First-principles data

LC-ωPBE-D3(BJ)/SMD//B3LYP-D4 predicts that Si-O bond breaking by F⁻(aq) in SiO2 modeled as a Si(OSiH3)F2-OSiH3 cluster (4 further explicit waters, etchant at 1 mol/L, associative path) (remark: this method missed its lab check) has a Gibbs free energy change for forming the third intermediate (adduct) from the isolated reactants at 25 °C of 30.2 kJ mol⁻¹ and a free energy of the product complex with respect to the isolated reactants at 25 °C of 3.9 kJ mol⁻¹.
ωB97M-V/SMD//B3LYP-D4 predicts that the aqueous cleavage of the Si-N bond of SiF3-NHSiH3 (a cluster model of silicon nitride) by water (2 further explicit waters, in pure water, associative path) (remark: this method missed its lab check) has a Gibbs free energy change for forming the third intermediate (adduct) from the isolated reactants at 25 °C of 16.8 kJ mol⁻¹, a ΔG(TS4) vs. separated reactants (H transfer, 25 °C) of 23.8 kJ mol⁻¹, a ΔG(INT4) vs. separated reactants (adduct, 25 °C) of -19.4 kJ mol⁻¹ and a free energy of the product complex with respect to the isolated reactants at 25 °C of -45.8 kJ mol⁻¹.
r2SCAN-D4/SMD//B3LYP-D4 gives the aqueous cleavage of the Si-O bond of Si(NH2)(OH)2-OSiH3 (a cluster model of silicon oxynitride) by HO2⁻ (keeping its O-O bond) (3 further explicit waters, etchant at 1 mol/L, associative path) (remark: this method missed its lab check) a Gibbs free energy change for forming the third intermediate (adduct) from the isolated reactants at 25 °C of -5.1 kJ mol⁻¹, a Gibbs free energy of the fourth transition state (Si-O bond cleavage) relative to the separated reactants at 25 °C of 27.6 kJ mol⁻¹ and a free energy of the product complex with respect to the isolated reactants at 25 °C of -35.9 kJ mol⁻¹.
r2SCAN-D4/SMD//B3LYP-D4 predicts that the aqueous cleavage of the Si-O bond of Si(NH2)3-OSiH3 (a cluster model of silicon oxynitride) by HO2⁻ (keeping its O-O bond) (3 further explicit waters, etchant at 1 mol/L, associative path) (remark: this method missed its lab check) has a Gibbs free energy change for forming the third intermediate (adduct) from the isolated reactants at 25 °C of 7.1 kJ mol⁻¹, a Gibbs free energy of the fourth transition state (Si-O bond cleavage) relative to the separated reactants at 25 °C of 46.4 kJ mol⁻¹ and a free energy of the product complex with respect to the isolated reactants at 25 °C of -10.4 kJ mol⁻¹.